formula & symmetry & system & functional & theoretical minimum direct band gap [eV] \\
\hline
RbSiH$_{2}$ & C2 & +2% (100) biaxial strain & WC & 2.294 \\